At the DFT-r2SCAN level, TaW4 (space group R-3m) shows a density ρ of 18.75 g/cc, a decomposition energy ΔEd (compound minus competing phases) of 2 meV per atom, a crystal binding energy relative to isolated atoms of 8.05 eV per atom and a total density of states (TDOS) at EF of 0.35 per eV per atom.
According to r2SCAN+rVV10, Li4Pb (space group I4/m) has a density ρ of 4.18 g/cc, a decomposition energy ΔEd (compound minus competing phases) of 18 meV per atom, a crystal binding energy relative to isolated atoms of 2.25 eV per atom and a total density of states (TDOS) at EF of 0.15 per eV per atom.
According to r2SCAN+rVV10, AuGe16F31 (space group Pm) has a density ρ of 4.30 g/cc, a decomposition energy ΔEd (compound minus competing phases) of 60 meV per atom and a crystal binding energy relative to isolated atoms of 4.10 eV per atom.
According to r2SCAN+U, Ra2MnO3 (space group Pnma) has a density ρ of 8.04 g/cc and a decomposition energy ΔEd (compound minus competing phases) of 35 meV per atom.
According to r2SCAN+rVV10, ordered Sb2Te0.5Se2.5 (space group P2_1/c) has a density ρ of 5.80 g/cc, a decomposition energy ΔEd (compound minus competing phases) of 14 meV per atom and a crystal binding energy relative to isolated atoms of 2.95 eV per atom.
According to DFT-PBEsol, Nb4VS4 (space group C2/m) has a density ρ of 6.28 g/cc, a decomposition energy ΔEd (compound minus competing phases) of 22 meV per atom and a total density of states (TDOS) at EF of 0.57 per eV per atom.
According to r2SCAN+rVV10, La4Sb2O (space group I4/mmm) has a density ρ of 6.72 g/cc, a decomposition energy ΔEd (compound minus competing phases) of 78 meV per atom, a crystal binding energy relative to isolated atoms of 5.37 eV per atom and a total density of states (TDOS) at EF of 0.74 per eV per atom.
At the DFT-r2SCAN level, MgV2O4(OH)2 (space group Pnma) shows a density ρ of 3.63 g/cc, a decomposition energy ΔEd (compound minus competing phases) of 15 meV per atom and a crystal binding energy relative to isolated atoms of 5.27 eV per atom.
According to r2SCAN+rVV10, Cs6Pb5InBr18 (space group P21) has a density ρ of 4.85 g/cc, a decomposition energy ΔEd (compound minus competing phases) of 30 meV per atom and a crystal binding energy relative to isolated atoms of 3.10 eV per atom.
According to DFT-r2SCAN, TiNi15Cu14H16 (space group P1) has a density ρ of 8.32 g/cc, a decomposition energy ΔEd (compound minus competing phases) of 21 meV per atom, a crystal binding energy relative to isolated atoms of 3.65 eV per atom and a total density of states (TDOS) at EF of 0.29 per eV per atom.
At the DFT-r2SCAN level, ZnInAlSnN4 (space group Pc) shows a density ρ of 6.06 g/cc, a decomposition energy ΔEd (compound minus competing phases) of 7 meV per atom and a crystal binding energy relative to isolated atoms of 4.21 eV per atom.
At the r2SCAN+U level, Ba2Fe2O5 (space group Cccm) shows a density ρ of 5.84 g/cc.
At the DFT-PBEsol level, Pb12O17 (space group P2/m) shows a density ρ of 9.10 g/cc and a decomposition energy ΔEd (compound minus competing phases) of 8 meV per atom.
According to DFT-r2SCAN, TmAl26B54 (space group P6/mmm) has a density ρ of 3.47 g/cc, a decomposition energy ΔEd (compound minus competing phases) of 39 meV per atom and a total density of states (TDOS) at EF of 0.12 per eV per atom.
According to DFT-r2SCAN, CaMg9Si10As20 (space group I-4) has a density ρ of 3.57 g/cc, a decomposition energy ΔEd (compound minus competing phases) of 27 meV per atom and a crystal binding energy relative to isolated atoms of 3.47 eV per atom.
At the DFT-r2SCAN level, PrIr2B2 (space group Fddd) shows a density ρ of 11.99 g/cc, a decomposition energy ΔEd (compound minus competing phases) of -69 meV per atom and a total density of states (TDOS) at EF of 0.40 per eV per atom.
At the DFT-r2SCAN level, Mg(NH2)F (space group Pmm2) shows a density ρ of 1.99 g/cc, a decomposition energy ΔEd (compound minus competing phases) of 74 meV per atom and a crystal binding energy relative to isolated atoms of 3.90 eV per atom.
At the r2SCAN+rVV10 level, Bi2Be2SiO7 (space group P-42_1m) shows a density ρ of 7.01 g/cc, a decomposition energy ΔEd (compound minus competing phases) of 22 meV per atom and a crystal binding energy relative to isolated atoms of 5.49 eV per atom.
According to DFT-PBEsol, Ta2ZnC (space group P-3m1) has a density ρ of 13.04 g/cc, a decomposition energy ΔEd (compound minus competing phases) of 44 meV per atom and a total density of states (TDOS) at EF of 0.40 per eV per atom.
According to r2SCAN+rVV10, Sn2ClF5 (space group P1) has a density ρ of 4.55 g/cc, a decomposition energy ΔEd (compound minus competing phases) of 21 meV per atom and a crystal binding energy relative to isolated atoms of 3.98 eV per atom.
According to DFT-r2SCAN, RbKNb2O6 (space group P4mm) has a density ρ of 5.05 g/cc, a decomposition energy ΔEd (compound minus competing phases) of 19 meV per atom and a crystal binding energy relative to isolated atoms of 5.88 eV per atom.
At the DFT-r2SCAN level, Sr2ThIr8PbGe6Si2 (space group P4mm) shows a density ρ of 11.91 g/cc, a decomposition energy ΔEd (compound minus competing phases) of 81 meV per atom, a crystal binding energy relative to isolated atoms of 5.75 eV per atom and a total density of states (TDOS) at EF of 0.34 per eV per atom.
At the DFT-r2SCAN level, Co15Ni2Pb (space group P4/nmm) shows a density ρ of 9.33 g/cc, a decomposition energy ΔEd (compound minus competing phases) of 34 meV per atom, a crystal binding energy relative to isolated atoms of 4.59 eV per atom and a total density of states (TDOS) at EF of 0.64 per eV per atom.
At the DFT-r2SCAN level, Ti2Rh6B (space group Fm-3m) shows a density ρ of 10.00 g/cc, a decomposition energy ΔEd (compound minus competing phases) of -62 meV per atom, a crystal binding energy relative to isolated atoms of 6.09 eV per atom and a total density of states (TDOS) at EF of 0.56 per eV per atom.